Calculated properties

1. hydroxylated monoclinic ZrO2(001), with 7.5 bridging OH per nm², reaction O-H* + Zr(NMe2)4 → O-Zr(NMe2)3* + HNMe2 (first ligand exchange), 1.07 nm² cell: ωB97M-V//r2SCAN+rVV10 (remark: not checked against measurements; includes a rearrangement after desorption; other bonds change too) desorption energy of the gaseous product 0.01 eV
2. a-SiO2 with 4.1 surface OH sites per nm², etch step (*O)SiF3 + COF2(g) → *OCOF + SiF4(g) (COF2 breaking the last Si-O back bond; once the site has reacted with 2 HF), at the Si that starts bonded to F at 1.56, F at 1.57, F at 1.57 and O at 1.60 Å, whose 1.60 Å bond breaks, 1.45 nm² cell: HSE06-D3(BJ)//r2SCAN+rVV10 with a CCSD(T) cluster correction (remark: not checked against measurements; a better way to the gas may need less; one patch of a glass that a learned potential made; one site of one small amorphous model; the surface is metastable, as it has a lower form) desorption energy of the gas-phase product 0.29 eV
3. Ru(0001) bearing 8.9 terrace F per nm², etch step *RuO + *F → RuOF(g) (the Ru is an adatom, and takes F from the terrace), 1.01 nm² cell: r2SCAN+rVV10 (remark: not checked against measurements; a structure isn't fully relaxed; the open-shell product is less sure) product desorption energy 4.57 eV
4. (111) surface of silicon with one H atop every top-layer Si atom, etch step (*Si)GeBr3 + Br(g) → *Si• + GeBr4(g) (Br• breaking the last Ge-Si back bond, from the Ge side), 1.15 nm² cell: HSE06-D3(BJ)//r2SCAN+rVV10 with a ωB97M-V cluster correction (remark: not checked against measurements) product desorption energy 0.55 eV
5. Si0.5Ge0.5(100)-(2×1), with one Cl on each dimer atom, etch step (*Ge)GeCl3 + Cl(g) → *Ge• + GeCl4(g) (Cl• breaking the last Ge-Ge back bond; once the site has reacted with 2 Cl2), at a site where one Ge atom starts bonded to Cl at 2.17, Cl at 2.17, Cl at 2.18, Ge at 2.57 Å, 1.22 nm² cell: r2SCAN+rVV10 (remark: not checked against measurements; includes the strain of a crowded layer; one random arrangement of the alloy) product desorption energy 0.34 eV
6. clean TiN(100) slab, etch step *Ti + *NH2 + HCl(g) → *Ti-Cl + NH3(g) (HCl turning NH2 into NH3; once the site has reacted with 2 HCl), 1.16 nm² cell: RPBE//r2SCAN+rVV10 (remark: not checked against measurements; a better way to the gas may need less; its electronic state is in doubt) product desorption energy 0.80 eV
7. H-covered Ge(001)-2×1, strained by −3.0% in its plane, reaction H* + H* → H2(g) (recombinative desorption; both atoms leave one Ge atom) with both atoms from the first of two neighbouring top atoms that aren't dimerised (GeH-H and GeH-H), 2.41 nm² cell: ωB97M-V//r2SCAN+rVV10 with a CCSD(T) cluster correction (remark: not checked against measurements; includes a rearrangement after desorption) desorption energy of the gaseous product -0.17 eV
8. fluorinated wurtzite ZnO(10-10), with 11.9 F per nm², ligand transfer F* + TiCl4 → Cl* + TiFCl3, which hands Cl to a top Zn atom (originally bonded to 4 F and 1 O), 1.34 nm² cell: ωB97M-V//r2SCAN+rVV10 (remark: not checked against measurements; includes a rearrangement after desorption; the surface is metastable, as it has a lower form) product desorption energy -0.10 eV
9. stepped 4H-SiC(0001) surface with bilayer steps, H-terminated except at the reaction site, reaction SiH2Cl* + H* → SiH2* + HCl(g) (elimination from an adsorbed fragment; the group's Cl leaves with the other site's H, and its Si atom bonds to that site) at an atom of a step's edge and a top atom bonded to it (C-SiH2Cl and Si-H), 2.62 nm² cell: RPBE//r2SCAN+rVV10 (remark: not checked against measurements) desorption energy of the gaseous product 0.02 eV
10. slab of AlN(0001) with NH3 on one quarter of the topmost Al atoms and NH2 on all the others, etch step *Al + *NH2 + HCl(g) → *Al-Cl + NH3(g) (HCl turning NH2 into NH3), 1.00 nm² cell: HSE06-D3(BJ)//r2SCAN+rVV10 (remark: not checked against measurements; a better way to the gas may need less; other bonds change too; the polar slab has an unscreened field) desorption energy of the gas-phase product 2.10 eV
11. fluorinated β-Ga2O3(010), with 11.6 F per nm², ligand transfer F* + SiCl4 → Cl* + SiFCl3, which hands Cl to a top Ga atom (originally bonded to 3 F and 2 O), 1.37 nm² cell: rev-vdW-DF2//r2SCAN+rVV10 (remark: not checked against measurements; includes a rearrangement after desorption; the ligand ends on another atom; the surface is metastable, as it has a lower form) product desorption energy -0.20 eV
12. (10-14) facet of MgCl2, ligand transfer Cl* + Hacac → acac* + HCl, which hands acac to a top Mg atom (originally bonded to 5 Cl), 1.56 nm² cell: r2SCAN+rVV10 (remark: not checked against measurements; includes a rearrangement after desorption) product desorption energy -0.31 eV
13. β-Si3N4(0001) bearing 6.0 NH2 groups and 6.0 NH groups per nm², reaction N-H* + ZrCp(NMe2)3 → N-Zr(C5H5)(NMe2)2* + HNMe2 (first ligand exchange), 1.50 nm² cell: RPBE//r2SCAN+rVV10 (remark: not checked against measurements; includes a rearrangement after desorption) desorption energy of the gaseous product -1.69 eV
14. La2O3 (0001) (hexagonal, hydroxylated, 10.0 OH/nm²), reaction O-Hf(C5H5)(NMe2)2* + H2O → O-Hf(C5H5)(NMe2)(OH)* + HNMe2 (co-reactant's ligand exchange; following O-H* + HfCp(NMe2)3 → O-Hf(C5H5)(NMe2)2* + HNMe2; the grafted Hf is bonded to one O and one OH of the surface), 1.20 nm² cell: RPBE//r2SCAN+rVV10 (remark: not checked against measurements; includes a rearrangement after desorption; other bonds change too) desorption energy of the gaseous product -1.55 eV
15. hydroxylated m-HfO2(-111) with 2.3 terminal and 2.3 bridging OH groups per nm², reaction O-H* + GaEt3 → O-GaEt2* + C2H6 (first ligand exchange), 1.31 nm² cell: rev-vdW-DF2//r2SCAN+rVV10 (remark: not checked against measurements; includes a rearrangement after desorption; other bonds change too) desorption energy of the gaseous product -0.64 eV
16. Nb(110) bearing 3.3 terrace F per nm², etch step *NbO + *F → NbOF(g) (the Nb is an adatom, and takes F from the terrace), 1.23 nm² cell: RPBE//r2SCAN+rVV10 (remark: not checked against measurements; the open-shell product is less sure) product desorption energy 3.54 eV, ΔE_des of the volatile product from its most stable adsorbed configuration located 3.94 eV
17. GaN(10-10), with one F on each top Ga and one H on each top N, etch step *GaF + *N + HF(g) + H2O(g) → *GaF-F + *N-H + H2O(g) (HF splitting its H-F bond over GaF and N, with H2O as the proton's relay), 0.99 nm² cell: ωB97M-V//r2SCAN+rVV10 (remark: not checked against measurements; includes a rearrangement after desorption) product desorption energy -0.67 eV
18. Ir(111) bearing 8.8 terrace O per nm², etch step *IrO + *O → IrO2(g) (the Ir is an adatom, and takes O from the terrace), 1.02 nm² cell: rev-vdW-DF2//r2SCAN+rVV10 (remark: not checked against measurements; a structure isn't fully relaxed; the open-shell product is less sure) product desorption energy 3.07 eV
19. hydroxylated MgO(111) at a bridging OH density of 13.1 nm⁻², reaction OH* + aniline → NHPh* + H2O (surface group's replacement), 0.91 nm² cell: rev-vdW-DF2//r2SCAN+rVV10 (remark: not checked against measurements; includes a rearrangement after desorption; the product isn't quite the equation's) desorption energy of the gaseous product -0.71 eV
20. NiAl(110) surface carrying 6.5 Cl atoms per nm² on its terrace, etch step *NiCl + *Cl → NiCl2(g) (the Ni is an adatom, and takes Cl from the terrace), 0.92 nm² cell: RPBE//r2SCAN+rVV10 (remark: not checked against measurements; a structure isn't fully relaxed; the open-shell product is less sure) product desorption energy 1.56 eV, ΔE_des of the volatile product from its most stable adsorbed configuration located 1.59 eV
21. hydroxylated rutile SnO2 (110) surface with terminal and bridging OH densities of 4.7 and 4.7 nm⁻² respectively, reaction O-Sn(NMe2)3* + H2O → O-Sn(NMe2)2(OH)* + HNMe2 (co-reactant's ligand exchange; following O-H* + Sn(NMe2)4 → O-Sn(NMe2)3* + HNMe2; the grafted Sn is bonded to one O and one OH of the surface), 1.29 nm² cell: r2SCAN+rVV10 (remark: not checked against measurements; includes a rearrangement after desorption; other bonds change too; sensitive to the slab's thickness) desorption energy of the gaseous product -0.47 eV
22. Mo(110) bearing 0.9 terrace Br per nm², etch step *MoBr + *Br → MoBr2(g) (the Mo is an adatom, and takes Br from the terrace), 1.12 nm² cell: r2SCAN+rVV10 (remark: not checked against measurements; the open-shell product is less sure) ΔE_des of the volatile product from its most stable adsorbed configuration located 5.92 eV
23. Ta(110) bearing 4.9 terrace Cl per nm², etch step *TaCl3 + *Cl → TaCl4(g) (the Ta is an adatom, and takes Cl from the terrace), 1.23 nm² cell: rev-vdW-DF2//r2SCAN+rVV10 (remark: not checked against measurements; the open-shell product is less sure; the product is barely a minimum) product desorption energy 3.94 eV
24. Re(0001) bearing 3.8 terrace F per nm², etch step *ReF5 + *F → ReF6(g) (the Re is an adatom, and takes F from the terrace), 1.05 nm² cell: rev-vdW-DF2//r2SCAN+rVV10 (remark: not checked against measurements; the open-shell product is less sure; the product is barely a minimum) product desorption energy 1.75 eV